r²SCAN with HSE06 band edges run on tetragonal ordered In0.5Al0.5P in No. 115, W in an interstitial position (remark: a lower state may be missing; a charge may not be stable) finished: highest stable defect charge state = 4 e
r²SCAN with HSE06 band edges run on cubic ordered ZnSe0.25S0.75 in No. 215, B in an interstitial position, an ordered alloy (remark: a lower state may be missing; a further charge may be stable) finished: highest stable defect charge state = 3 e, lowest thermodynamically stable charge state = -1 e
r²SCAN with HSE06 band edges run on cubic BN, Ir atom occupying a B lattice site finished: highest stable defect charge state = 2 e
r²SCAN with HSE06 band edges run on luzonite Ga3AlAs4 in P-43m, interstitial O, an ordered alloy (remark: a lower state may be missing) finished: highest stable defect charge state = 0.00 e, lowest thermodynamically stable charge state = -2 e